1. trigonal BaVSbO₆ (P3̄1c): r²SCAN energy above hull 90 meV/atom, cohesive energy 5.29 eV/atom, density 5.04 g/cm³, formation energy with spin-orbit coupling -2.365 eV/atom